{"compound": "CuCsF2", "space_group": "R-3m", "method": "revPBE", "mean electron effective mass [m_e]": 0.51}